DFT results

Compound & Symmetry & System & Theory & Remark & Result \\
\hline
ZnInGaO4 (indium gallium zinc oxide) & #160 & Sr-for-Zn substitution (Sr_Zn), ordered model, neutral, averaged over directions & PBEsol (partly with r²SCAN force constants) + T-matrix and Boltzmann transport & the same calculation in r2SCAN missed its lab check; the real, disordered material conducts heat much less well & defect concentration for a 10% reduction in lattice thermal conductivity at 300 K 1.3e+19 cm^-3; defect concentration for a 50% reduction in lattice thermal conductivity at 300 K 3.3e+20 cm^-3 \\
N replacing O, plus added H, near the interface of an amorphous Al2O3 layer on amorphous InGaZn4O7 & - & 2.2 Å into the amorphous InGaZn4O7 from interface 1 & HSE06 hybrid DFT & one site in one model; the passivant doesn't stay bonded at the defect; its depth differs with its charge & net spin magnetic moment in charge state +1 1 μ_B; highest Hirshfeld atomic spin density, on N, q = +1 0.70 μ_B \\
the reaction HfCp(NH)Cl2* → Hf(HCl)CpNCl* on Hf/N-terminated HfN(100) & - & - & RPBE//rev-vdW-DF2 & this method puts whole depositions too far uphill & reaction energy with each species adsorbed separately 3.20 eV \\
Mo(NH)(PF3)* → MoN(PF3)* + H* on the Mo/N-terminated β-Mo2N(001) surface & - & - & harmonic transition-state theory on RPBE//rev-vdW-DF2 & - & log10 of the forward rate constant in s⁻¹ at 200 °C -0.3; log10 of the forward rate constant in s⁻¹ at 300 °C 2.1; log10 of the forward rate constant in s⁻¹ at 400 °C 3.8 \\
alpha-aluminum oxide & #167 & Ca-for-Al substitution next to a La-for-Al substitution (Ca_Al–La_Al), charge 0, spin 1/2, about C1 symmetry & PBEsol on HSE06 geometries & - & total spin-up minus spin-down population of the Al atoms 0.00 electrons; total spin-up minus spin-down population of the Ca atoms 0.00 electrons; total spin-up minus spin-down population of the La atoms 0.04 electrons; total spin-up minus spin-down population of the O atoms 0.96 electrons \\
monoclinic zirconium dioxide & #14 & Cl-for-O substitution next to a Sr-for-Zr substitution (Cl_O–Sr_Zr), charge -1, on the O site with 3 Zr at 2.05 to 2.16 Å, atom: Sr with 6 O at 2.29 to 2.51 Å and 1 Cl at 2.75 Å, part of the defect & HSE06 ΔSCF on r²SCAN geometries & such values missed their lab check, which had only other elements & Sr 3d XPS chemical shift vs. Sr on the Zr site (q = -2) 0.53 eV \\
diamond-cubic germanium & - & Ru at a substitutional site (Ru_Ge), at the measured lattice, charge -1, spin 1/2, about C3v symmetry, nucleus: Ge with 4 Ge at 2.44 to 2.45 Å, 7.94 Å from the atom with the most spin, mean of 3 alike & PBEsol on HSE06 geometries & sensitive to the k-mesh & Voronoi spin population of the atom 0.011 electrons \\
zincblende gallium arsenide & #216 & As on the Ga site next to a Sn-for-Ga substitution (As_Ga–Sn_Ga), charge 0, spin 1/2, about Cs symmetry, nucleus: As with 2 Ga at 2.45 Å and 1 Sn at 2.57 Å, 3.24 Å from the atom with the most spin & DD-PBE0 on HSE06 geometries & the isotropic part lacks core polarization & ⁷⁵As isotropic hyperfine coupling constant a_iso 97.7 MHz; ⁷⁵As dipolar hyperfine coupling A_dip (A∥ = A_iso + 2A_dip) 3.84 MHz \\
a free-standing (110) film of 6 cation layers cut from rutile (P42/mnm) SnO2 & - & 2×1 cell, bare, doped with 1 Ti for Sn per 43 Å² cell, dopants in the middle layers & r²SCAN+rVV10 & not checked against measurements & average effective coordination number of Ti 6.0; mean Ti–ligand bond length 1.989 Å; mean Ti Bader charge 2.40 e; mean Δ(bond vector) far from dopants 0.00 Å \\
nitrogen substituted on the oxygen site at the 180° domain wall on (010) in ferroelectric Pca2_1 ZrO2 & - & with the tetragonal pattern kept and the polar layers in register, charge -1, defect at (0.25, 0.25, 0.25) of the non-polar parent's cell, 4-fold O site, one defect per 54 Å² of wall, wall moving with oxygen staying in its cation tetrahedron & HSE06 on r²SCAN+rVV10 geometries & not checked against measurements; uncorrected for its images' field, which can attract the wall & energy barrier for the domain wall to step through the defect in the easier direction 0.252 eV; Ea for the wall step through the defect, harder direction 0.253 eV; ΔE_barrier for the DW to pass the defect, overall, easier direction 0.275 eV; overall barrier to wall passage through the defect, higher-barrier direction 0.275 eV \\
MoSi2 & I4/mmm & cleavage through a sheet of Al on Mo sites in the (001) plane, C11b structure, 2.44 Al per nm² or 1 per 4 primitive cells of the plane, neutral cell, cut between atomic planes 1.33 Å apart, with Si outermost on both sides & PBEsol on rescaled r²SCAN geometries & not checked against measurements & rigid ΔW_sep per Al atom (doped minus pure crystal) -1.75 eV; critical stress σc for rigid cleavage, estimated at the r²SCAN peak-stress opening 32.1 GPa; peak traction change Δσ_max/σ_max,0 relative to the pure crystal (estimated at the r²SCAN peak opening) -10.4 % \\
amorphous In-Ga-Zn-O (In:Ga:Zn = 10:1:1) & - & Zn atom (bonded to 4 O; to 5 O without the defect; 3.49 Å from the defect) at interstitial H (charge -1; as a hydroxyl; nearest metals In at 2.6 Å, In at 2.6 Å, In at 2.7 Å, In at 2.8 Å and In at 3.1 Å) & HSE06 on r²SCAN geometries & such values missed their lab check; a learned potential made the glass; it may ionize in a larger cell; metals trap two of the electrons, and in HSE06 such forms are almost never as stable as charge +1 & electric quadrupole interaction constant C_Q(⁶⁷Zn) -24.7 MHz \\